Relaxed structures from a DFT study of Nb on In's site in InP (F-43m)

They can include metastable forms and reference structures, such as a clean host or a free molecule. Learned potentials proposed many of the starting structures, and made any amorphous part.

A periodic cell (In127NbP128, charge +2), relaxed in DD-r2SCAN (10.3% exact exchange):
256
Lattice="-11.784 11.784 11.784 11.784 -11.784 11.784 11.784 11.784 -11.784" pbc="T T T"
In 11.739 8.82 -8.82
In 8.819 11.74 -8.82
P 7.362 7.363 -7.363
P 13.26 7.381 -7.381
P 7.381 13.26 -7.381
P 10.314 10.315 -7.35
In 5.887 5.887 -5.887
In 11.778 5.897 -5.897
In 8.826 8.827 -5.877
In 5.897 11.779 -5.897
P 7.361 4.417 -4.417
P 13.258 4.427 -4.427
P 4.416 7.362 -4.417
P 10.312 7.365 -4.417
P 7.364 10.312 -4.417
P 4.427 13.258 -4.427
In 11.783 2.951 -2.951
In 17.661 2.957 -2.957
In 2.951 11.784 -2.951
In 2.957 17.661 -2.957
In 5.899 2.942 -2.942
In 2.941 5.899 -2.942
In 8.836 5.888 -2.944
In 14.727 5.895 -2.948
In 5.888 8.836 -2.944
In 11.782 8.836 -2.937
In 8.835 11.782 -2.937
In 5.895 14.727 -2.948
P 7.375 1.475 -1.475
P 13.253 1.476 -1.476
P 19.133 1.469 -1.469
P 4.402 4.403 -1.476
P 10.313 4.421 -1.475
P 16.2 4.419 -1.472
P 1.474 7.375 -1.475
P 7.356 7.357 -1.474
P 13.258 7.363 -1.471
P 4.42 10.313 -1.475
P 10.308 10.308 -1.469
P 1.475 13.253 -1.476
P 7.363 13.259 -1.471
P 4.419 16.201 -1.472
P 1.469 19.134 -1.469
P 1.39 1.39 -1.39
Nb -0.001 0 0
In 5.922 0 0
In 11.784 0 0
In 17.645 0 0
In 8.847 2.948 0.002
In 14.72 2.948 -0.002
In 2.964 2.964 0.044
In -0.001 5.922 0
In 5.886 5.887 0.005
In 11.783 5.892 0
In 2.948 8.848 0.002
In 8.832 8.833 0
In -0.001 11.784 0
In 5.891 11.784 0
In 2.948 14.72 -0.002
In -0.001 17.646 0
P 1.39 -1.39 1.39
P -1.391 1.39 1.39
P 7.375 -1.475 1.474
P 13.253 -1.476 1.476
P 19.133 -1.469 1.469
P 4.434 1.469 1.469
P 10.314 1.476 1.476
P 16.192 1.475 1.474
P 1.469 4.434 1.469
P 7.367 4.419 1.472
P 13.254 4.421 1.475
P -1.475 7.375 1.474
P 4.419 7.367 1.472
P 10.309 7.363 1.471
P 1.475 10.315 1.476
P 7.363 10.309 1.471
P -1.476 13.253 1.476
P 4.42 13.255 1.475
P 1.474 16.193 1.474
P -1.47 19.134 1.469
In 5.899 -2.942 2.941
In 8.847 0.002 2.948
In 14.72 -0.002 2.948
In 17.668 2.941 2.941
In -2.942 5.899 2.941
In 8.84 5.895 2.948
In 14.731 5.888 2.943
In 0.001 8.848 2.948
In 5.895 8.841 2.948
In 11.785 8.836 2.936
In 8.835 11.786 2.936
In -0.002 14.72 2.948
In 5.888 14.732 2.943
In 2.941 17.669 2.941
In 11.783 -2.951 2.951
In 17.661 -2.957 2.957
In 2.964 0.044 2.964
In 0.044 2.964 2.964
In 5.906 2.957 2.957
In 11.784 2.951 2.951
In 2.957 5.907 2.957
In -2.952 11.784 2.951
In 2.951 11.784 2.951
In -2.958 17.661 2.957
P 7.361 -4.417 4.417
P 13.258 -4.427 4.427
P 4.402 -1.476 4.403
P 10.313 -1.475 4.42
P 16.2 -1.472 4.419
P 1.469 1.469 4.434
P 7.367 1.472 4.419
P 13.254 1.475 4.42
P -1.477 4.403 4.403
P 4.421 4.421 4.421
P 10.309 4.427 4.427
P 16.206 4.417 4.417
P -4.417 7.362 4.417
P 1.471 7.367 4.419
P 7.367 7.367 4.422
P 13.255 7.365 4.417
P -1.475 10.313 4.42
P 4.427 10.31 4.427
P 10.309 10.309 4.409
P -4.428 13.258 4.427
P 1.474 13.255 4.42
P 7.364 13.256 4.417
P -1.472 16.201 4.419
P 4.416 16.206 4.417
In 5.887 -5.887 5.887
In 11.778 -5.897 5.897
In 2.941 -2.942 5.899
In 8.836 -2.943 5.888
In 14.727 -2.948 5.895
In -0.001 0 5.922
In 5.886 0.005 5.887
In 11.784 0 5.892
In -2.942 2.941 5.899
In 8.84 2.948 5.895
In 14.731 2.943 5.888
In 2.957 2.957 5.907
In -5.888 5.887 5.887
In 0.005 5.887 5.887
In 5.896 5.897 5.896
In 11.789 5.897 5.897
In -2.944 8.836 5.888
In 2.947 8.841 5.895
In 8.842 8.842 5.885
In -5.898 11.779 5.897
In -0.001 11.784 5.892
In 5.897 11.789 5.897
In -2.948 14.727 5.895
In 2.943 14.732 5.888
P 7.362 -7.363 7.363
P 13.26 -7.381 7.381
P 4.416 -4.417 7.361
P 10.312 -4.417 7.365
P 1.474 -1.475 7.375
P 7.356 -1.474 7.357
P 13.258 -1.471 7.363
P -1.475 1.475 7.375
P 4.419 1.472 7.367
P 10.309 1.471 7.363
P -4.417 4.417 7.361
P 1.471 4.419 7.367
P 7.367 4.422 7.367
P 13.255 4.417 7.365
P -7.363 7.363 7.363
P -1.475 7.357 7.357
P 4.422 7.367 7.367
P 10.307 7.381 7.381
P -4.417 10.312 7.365
P 1.47 10.309 7.363
P 7.381 10.308 7.381
P -7.382 13.26 7.381
P -1.471 13.259 7.363
P 4.416 13.256 7.365
In 11.739 -8.82 8.82
In 8.826 -5.877 8.827
In 5.888 -2.943 8.836
In 11.782 -2.936 8.836
In 2.948 0.002 8.847
In 8.832 0 8.833
In 0.001 2.948 8.847
In 5.895 2.948 8.84
In 11.785 2.936 8.836
In -2.944 5.888 8.836
In 2.947 5.895 8.84
In 8.842 5.885 8.842
In -5.878 8.827 8.827
In 0 8.833 8.833
In 5.884 8.842 8.842
In 11.828 8.82 8.82
In -8.82 11.74 8.82
In -2.937 11.782 8.836
In 2.936 11.786 8.836
In 8.819 11.828 8.82
P 10.314 -7.35 10.315
P 7.364 -4.417 10.312
P 4.42 -1.475 10.313
P 10.308 -1.469 10.308
P 1.475 1.476 10.315
P 7.363 1.471 10.309
P -1.475 4.421 10.313
P 4.426 4.427 10.31
P 10.309 4.409 10.309
P -4.417 7.365 10.312
P 1.47 7.363 10.309
P 7.381 7.381 10.308
P -7.35 10.315 10.315
P -1.47 10.308 10.308
P 4.408 10.309 10.309
P 10.393 10.394 10.394
In 8.819 -8.82 11.74
In -8.82 8.82 11.74
In 5.897 -5.897 11.779
In 2.951 -2.951 11.784
In 8.835 -2.936 11.782
In -0.001 0 11.784
In 5.891 0 11.784
In 8.835 2.936 11.786
In -2.952 2.951 11.784
In 2.951 2.951 11.784
In -5.898 5.897 11.779
In 0 5.892 11.784
In 5.897 5.897 11.789
In -2.937 8.836 11.782
In 2.936 8.836 11.786
In 8.819 8.82 11.828
P 7.381 -7.381 13.26
P 4.426 -4.427 13.258
P 1.475 -1.476 13.253
P 7.363 -1.471 13.259
P -1.476 1.476 13.253
P 4.42 1.475 13.255
P -4.428 4.427 13.258
P 1.474 4.421 13.255
P 7.364 4.417 13.256
P -7.382 7.381 13.26
P -1.471 7.363 13.259
P 4.416 7.365 13.256
In 5.895 -2.948 14.727
In 2.948 -0.002 14.72
In -0.002 2.948 14.72
In 5.888 2.943 14.732
In -2.948 5.896 14.727
In 2.943 5.888 14.732
P 4.419 -1.472 16.201
P 1.474 1.475 16.193
P -1.472 4.419 16.201
P 4.416 4.417 16.206
In -0.001 0 17.646
In 2.957 -2.957 17.661
In 2.941 2.941 17.669
In -2.958 2.957 17.661
P 1.469 -1.469 19.134
P -1.47 1.469 19.134

A periodic cell (In127NbP128, charge +1, net moment 1 μB), relaxed in DD-r2SCAN (10.3% exact exchange):
256
Lattice="-11.784 11.784 11.784 11.784 -11.784 11.784 11.784 11.784 -11.784" pbc="T T T"
In 11.785 8.849 -8.826
In 8.837 11.791 -8.838
P 7.366 7.369 -7.362
P 13.255 7.365 -7.364
P 7.369 13.258 -7.354
P 10.307 10.332 -7.344
In 5.893 5.894 -5.891
In 8.837 8.838 -5.885
P 7.363 4.418 -4.42
P 13.258 4.418 -4.42
P 4.422 7.369 -4.419
P 10.309 7.361 -4.419
P 7.369 10.322 -4.418
P 13.254 10.305 -4.415
P 7.351 16.204 -4.419
In 5.891 2.946 -2.946
In 11.783 2.946 -2.946
In 17.675 2.946 -2.946
In 2.948 5.894 -2.946
In 8.835 5.888 -2.944
In 14.732 5.888 -2.947
In 5.892 8.841 -2.942
In 11.783 8.824 -2.946
In 8.828 11.779 -2.924
In 5.876 14.73 -2.946
P 1.474 1.472 -1.474
P 7.363 1.474 -1.472
P 13.258 1.474 -1.472
P 19.147 1.472 -1.473
P 4.42 4.42 -1.473
P 10.309 4.418 -1.472
P 16.204 4.418 -1.472
P 1.473 7.364 -1.473
P 7.364 7.365 -1.473
P 13.258 7.361 -1.473
P 4.414 10.309 -1.472
P 10.313 10.305 -1.476
P 1.468 13.254 -1.47
P 7.351 13.256 -1.472
P 4.41 16.203 -1.473
P 1.47 19.151 -1.471
In 11.784 0.004 0
In 17.677 0.001 0.002
In 2.948 2.945 -0.004
In 8.835 2.946 0.003
In 14.732 2.946 0.003
In 5.89 5.891 0.002
In 11.783 5.888 0
In 2.942 8.834 0.003
In 8.833 8.833 0.006
In 0 11.778 0.007
In 5.881 11.777 0.007
In 11.759 11.789 -0.004
In 2.939 14.728 0.002
In 8.828 14.708 0.006
In -0.001 17.682 0.006
In 5.884 17.673 -0.003
In 2.945 20.621 0
P 1.471 -1.472 1.474
P 13.255 -1.473 1.472
P 19.15 -1.47 1.478
P 4.419 1.473 1.474
P 10.31 1.474 1.473
P 16.206 1.472 1.478
P 1.474 4.419 1.469
P 7.361 4.42 1.478
P 13.257 4.418 1.473
P -1.472 7.364 1.474
P 4.416 7.362 1.478
P 10.312 7.365 1.472
P 1.471 10.301 1.483
P 7.363 10.31 1.475
P -1.472 13.256 1.475
P 4.414 13.256 1.475
P 1.47 16.204 1.475
P -1.473 19.159 1.483
In 17.677 -2.943 2.949
In 2.95 -0.005 2.941
In 8.84 -0.003 2.942
In 14.729 0 2.947
In -0.001 2.946 2.932
In 5.891 2.942 2.95
In 11.783 2.946 2.945
In 17.676 2.95 2.95
In 2.945 5.885 2.946
In 8.838 5.891 2.947
In 14.726 5.895 2.942
In 5.889 8.835 2.949
In 11.781 8.849 2.935
In -2.946 11.784 2.945
In -0.001 14.73 2.948
In 5.892 14.726 2.943
In 2.945 17.676 2.945
In -0.003 8.827 2.958
In 2.942 11.781 2.95
In 8.833 11.779 2.952
In -2.944 17.679 2.95
P 13.255 -4.42 4.419
P 4.42 -1.474 4.418
P 10.311 -1.483 4.409
P 16.203 -1.472 4.42
P 1.47 1.476 4.414
P 7.369 1.472 4.418
P 13.254 1.472 4.417
P -1.471 4.416 4.414
P 4.414 4.418 4.43
P 10.312 4.42 4.418
P 16.198 4.42 4.418
P 1.475 7.344 4.44
P 7.364 7.364 4.42
P 13.255 7.375 4.409
P -1.472 10.311 4.421
P 4.416 10.307 4.422
P 10.312 10.312 4.419
P 1.473 13.258 4.42
P 7.364 13.257 4.419
P -1.474 16.202 4.42
P 4.422 16.204 4.415
In 11.784 -5.892 5.896
In 2.949 -2.951 5.887
In 8.84 -2.95 5.889
In 14.729 -2.945 5.893
In 0.023 0.005 5.897
In 5.902 -0.007 5.885
In 11.783 -0.006 5.886
In 17.668 0.003 5.895
In 2.955 2.924 5.887
In 8.844 2.944 5.891
In 14.723 2.947 5.891
In -2.956 2.967 5.887
In -0.025 5.887 5.897
In 5.899 5.889 5.895
In 11.784 5.898 5.886
In 17.665 5.899 5.885
In -2.951 8.843 5.887
In 2.945 8.838 5.899
In 8.838 8.837 5.893
In -0.001 11.788 5.893
In 5.89 11.782 5.893
In -2.949 14.73 5.89
In 2.948 14.73 5.89
In 8.835 14.729 5.896
In 0 17.672 5.893
P 7.363 -7.364 7.366
P 13.258 -7.364 7.367
P 4.419 -4.419 7.365
P 10.31 -4.42 7.366
P 7.369 -1.475 7.364
P 13.254 -1.475 7.364
P -1.435 1.545 7.437
P 4.431 1.472 7.365
P 10.314 1.47 7.362
P 16.194 1.473 7.365
P 1.434 4.347 7.437
P 7.372 4.419 7.365
P 13.252 4.422 7.362
P -1.471 7.371 7.369
P 4.414 7.354 7.366
P 10.312 7.367 7.364
P 16.198 7.366 7.364
P -4.42 10.31 7.365
P 1.474 10.315 7.365
P 7.361 10.307 7.365
P -7.364 13.256 7.366
P -1.475 13.258 7.364
P 4.42 13.258 7.364
P 10.309 13.256 7.367
In 11.783 -8.838 8.838
In 8.835 -5.89 8.838
In 5.891 -2.943 8.834
In 11.783 -2.947 8.838
In 2.955 -0.005 8.817
In 8.844 -0.002 8.837
In 14.723 -0.002 8.84
Nb -0.001 2.946 8.838
In 5.907 2.946 8.838
In 11.783 2.946 8.838
In -2.956 5.897 8.817
In 8.844 5.894 8.84
In 14.723 5.894 8.837
In -5.892 8.834 8.834
In 5.891 8.834 8.842
In 11.783 8.839 8.838
In -0.001 8.852 8.838
In -8.836 11.782 8.838
In -2.949 11.788 8.837
In 2.948 11.788 8.84
In 8.835 11.782 8.838
In 2.955 5.897 8.86
P 1.434 1.545 10.239
P -1.435 4.347 10.239
P 10.309 -7.364 10.31
P 7.361 -4.415 10.312
P 4.414 -1.462 10.31
P 10.312 -1.475 10.313
P 7.372 1.473 10.311
P 4.431 4.42 10.312
P 10.314 4.422 10.314
P -4.415 7.354 10.31
P 1.47 7.371 10.308
P 7.369 7.366 10.312
P -7.362 10.307 10.312
P -1.475 10.315 10.311
P 4.419 10.31 10.311
P 10.31 10.312 10.311
In 8.835 -8.837 11.78
In 5.89 -5.89 11.783
In 11.783 -5.892 11.78
In 2.945 -2.946 11.777
In 8.838 -2.945 11.784
In 5.899 0.003 11.781
In 8.844 2.947 11.786
In 2.955 2.968 11.79
In 0.023 5.887 11.78
In 5.902 5.899 11.791
In -2.947 8.838 11.777
In 2.95 8.843 11.79
In 8.84 8.842 11.787
In -5.891 11.782 11.783
P 1.475 -1.452 13.236
P 4.414 1.474 13.246
P -4.415 4.418 13.246
P -1.477 7.344 13.236
P 10.309 -10.311 13.253
P 7.364 -7.365 13.258
P 4.416 -4.415 13.255
P 7.364 -1.472 13.256
P -1.471 1.476 13.263
P 1.47 4.416 13.263
P 7.369 4.42 13.259
P -7.365 7.364 13.256
P 4.42 7.366 13.259
P -4.418 10.307 13.255
In 8.833 -5.887 14.725
In 5.889 -2.943 14.727
In 2.945 0.007 14.73
In -0.001 2.946 14.745
In 5.891 2.95 14.727
In -2.947 5.885 14.73
In 2.95 5.897 14.736
In -5.891 8.835 14.727
In 0.001 8.827 14.719
P 7.363 -4.418 16.202
P 4.416 -1.47 16.199
P 1.474 1.473 16.207
P 7.361 1.472 16.199
P -1.475 4.419 16.207
P 4.419 4.419 16.203
P -4.418 7.362 16.199
In 2.942 -2.942 17.673
In -0.001 0 17.68
In 5.89 0.001 17.674
In 2.948 2.947 17.68
In -5.891 5.891 17.674
P 1.473 -1.472 19.15
In 0 0 23.564

A periodic cell (In127NbP128, net moment 2 μB), relaxed in DD-r2SCAN (10.3% exact exchange):
256
Lattice="-11.784 11.784 11.784 11.784 -11.784 11.784 11.784 11.784 -11.784" pbc="T T T"
In 11.785 8.846 -8.845
In 8.845 11.785 -8.845
P 7.364 7.365 -7.364
P 13.255 7.37 -7.37
P 10.311 10.311 -7.365
P 7.37 13.256 -7.37
In 5.891 5.892 -5.891
In 11.782 5.895 -5.895
In 8.838 8.838 -5.893
In 5.895 11.783 -5.895
P 7.363 4.418 -4.418
P 13.256 4.422 -4.421
P 4.418 7.363 -4.418
P 10.31 7.365 -4.419
P 7.365 10.31 -4.419
P 4.421 13.257 -4.421
In 5.89 2.945 -2.944
In 11.784 2.947 -2.947
In 17.677 2.946 -2.945
In 2.944 5.891 -2.944
In 8.837 5.891 -2.946
In 14.73 5.893 -2.946
In 5.891 8.837 -2.946
In 11.783 8.838 -2.946
In 2.947 11.784 -2.947
In 8.838 11.784 -2.946
In 5.892 14.73 -2.946
In 2.945 17.677 -2.945
P 7.365 1.473 -1.472
P 13.256 1.474 -1.473
P 19.149 1.473 -1.473
P 4.413 4.414 -1.471
P 10.311 4.419 -1.473
P 16.202 4.419 -1.473
P 1.472 7.365 -1.472
P 7.362 7.363 -1.472
P 13.257 7.365 -1.473
P 4.419 10.311 -1.473
P 10.31 10.31 -1.472
P 1.473 13.257 -1.473
P 7.364 13.257 -1.473
P 4.418 16.203 -1.473
P 1.473 19.149 -1.473
P 1.432 1.432 -1.432
Nb 0 0 0
In 5.89 0 0
In 11.784 0 0
In 17.677 0 0
In 2.938 2.939 -0.001
In 8.838 2.946 0
In 14.73 2.946 0
In 0 5.891 0
In 5.888 5.889 0.001
In 11.784 5.892 0
In 2.946 8.838 0
In 8.836 8.837 0
In 0 11.784 0
In 5.892 11.784 0
In 2.946 14.73 0
In 0 17.677 0
P 1.432 -1.432 1.432
P -1.432 1.432 1.432
P 7.365 -1.473 1.473
P 13.256 -1.474 1.474
P 19.149 -1.473 1.473
P 4.418 1.473 1.473
P 10.311 1.474 1.474
P 16.202 1.473 1.473
P 1.473 4.419 1.473
P 7.365 4.419 1.474
P 13.256 4.419 1.473
P -1.473 7.365 1.473
P 4.418 7.365 1.474
P 10.31 7.365 1.473
P 1.473 10.311 1.474
P 7.364 10.311 1.473
P -1.474 13.257 1.474
P 4.419 13.257 1.473
P 1.472 16.203 1.473
P -1.474 19.149 1.473
In 5.89 -2.945 2.945
In 11.784 -2.947 2.948
In 17.677 -2.946 2.946
In 2.938 -0.001 2.939
In 8.838 0 2.946
In 14.729 0 2.946
In -0.002 2.939 2.939
In 5.89 2.946 2.946
In 11.783 2.947 2.948
In 17.677 2.945 2.945
In -2.945 5.891 2.945
In 2.945 5.891 2.946
In 8.838 5.893 2.947
In 14.73 5.891 2.946
In 0 8.838 2.946
In 5.892 8.838 2.947
In 11.784 8.838 2.946
In -2.948 11.784 2.948
In 2.947 11.784 2.948
In 8.837 11.784 2.946
In -0.001 14.73 2.946
In 5.891 14.731 2.946
In -2.946 17.677 2.946
In 2.944 17.677 2.945
P 7.363 -4.418 4.418
P 13.256 -4.422 4.422
P 4.413 -1.472 4.414
P 10.311 -1.473 4.419
P 16.202 -1.474 4.419
P 1.473 1.473 4.419
P 7.365 1.474 4.419
P 13.256 1.473 4.419
P -1.472 4.414 4.414
P 4.419 4.419 4.42
P 10.311 4.422 4.422
P 16.204 4.418 4.418
P -4.418 7.363 4.418
P 1.473 7.365 4.419
P 7.366 7.366 4.421
P 13.257 7.365 4.419
P -1.474 10.311 4.419
P 4.421 10.311 4.422
P 10.311 10.311 4.419
P -4.422 13.257 4.422
P 1.473 13.257 4.419
P 7.365 13.258 4.419
P -1.474 16.203 4.419
P 4.418 16.205 4.418
In 5.891 -5.892 5.892
In 11.782 -5.895 5.895
In 2.944 -2.945 5.891
In 8.837 -2.946 5.892
In 14.73 -2.947 5.893
In 0 0 5.891
In 5.888 0.001 5.889
In 11.784 0 5.892
In -2.945 2.945 5.891
In 2.945 2.946 5.891
In 8.838 2.947 5.893
In 14.73 2.946 5.892
In -5.892 5.892 5.892
In 0.001 5.889 5.889
In 5.892 5.892 5.893
In 11.785 5.895 5.895
In -2.946 8.837 5.892
In 2.946 8.838 5.893
In 8.839 8.839 5.893
In -5.896 11.783 5.895
In 0 11.784 5.892
In 5.895 11.785 5.895
In -2.947 14.73 5.893
In 2.946 14.731 5.892
P 7.364 -7.365 7.365
P 13.255 -7.37 7.371
P 4.418 -4.418 7.364
P 10.31 -4.419 7.365
P 1.472 -1.473 7.366
P 7.362 -1.473 7.363
P 13.257 -1.473 7.365
P -1.473 1.473 7.366
P 4.418 1.474 7.365
P 10.31 1.473 7.365
P -4.419 4.418 7.364
P 1.473 4.419 7.365
P 7.365 4.421 7.366
P 13.257 4.419 7.365
P -7.365 7.365 7.365
P -1.473 7.362 7.363
P 4.42 7.366 7.366
P 10.312 7.37 7.37
P -4.419 10.31 7.365
P 1.472 10.311 7.365
P 7.37 10.312 7.37
P -7.371 13.256 7.37
P -1.473 13.257 7.365
P 4.418 13.258 7.365
In 11.785 -8.845 8.846
In 8.838 -5.893 8.839
In 5.891 -2.946 8.838
In 11.783 -2.946 8.838
In 2.946 0 8.838
In 8.836 0 8.837
In 0 2.946 8.838
In 5.892 2.947 8.838
In 11.784 2.946 8.838
In -2.947 5.891 8.838
In 2.946 5.893 8.838
In 8.839 5.893 8.84
In -5.894 8.838 8.839
In -0.001 8.837 8.837
In 5.893 8.839 8.84
In 11.782 8.845 8.846
In -8.846 11.785 8.846
In -2.946 11.784 8.838
In 2.945 11.784 8.838
In 8.845 11.783 8.846
P 10.311 -7.365 10.311
P 7.365 -4.419 10.311
P 4.419 -1.473 10.311
P 10.31 -1.473 10.311
P 1.473 1.474 10.312
P 7.364 1.473 10.311
P -1.474 4.419 10.311
P 4.421 4.422 10.312
P 10.311 4.419 10.312
P -4.419 7.365 10.311
P 1.472 7.365 10.311
P 7.37 7.37 10.313
P -7.366 10.311 10.311
P -1.473 10.31 10.311
P 4.418 10.311 10.312
P 10.352 10.352 10.352
In 8.845 -8.845 11.786
In 5.895 -5.895 11.783
In 2.947 -2.947 11.784
In 8.838 -2.946 11.784
In 0 0 11.784
In 5.892 0 11.784
In -2.948 2.947 11.784
In 2.947 2.947 11.784
In 8.837 2.946 11.784
In -5.896 5.895 11.783
In -0.001 5.892 11.784
In 5.895 5.895 11.786
In -8.846 8.845 11.786
In -2.946 8.838 11.784
In 2.945 8.838 11.784
In 8.845 8.845 11.783
P 7.37 -7.37 13.256
P 4.421 -4.422 13.257
P 1.473 -1.474 13.257
P 7.364 -1.473 13.257
P -1.474 1.474 13.257
P 4.419 1.473 13.257
P -4.422 4.422 13.257
P 1.473 4.419 13.257
P 7.365 4.419 13.258
P -7.371 7.37 13.256
P -1.473 7.365 13.257
P 4.418 7.365 13.258
In 5.892 -2.947 14.73
In 2.946 0 14.73
In -0.001 2.946 14.73
In 5.891 2.946 14.731
In -2.947 5.893 14.73
In 2.946 5.891 14.731
P 4.418 -1.474 16.203
P 1.472 1.473 16.203
P -1.474 4.419 16.203
P 4.418 4.418 16.205
In 2.945 -2.946 17.677
In 0 0 17.677
In -2.946 2.946 17.677
In 2.944 2.945 17.677
P 1.473 -1.473 19.149
P -1.474 1.473 19.149
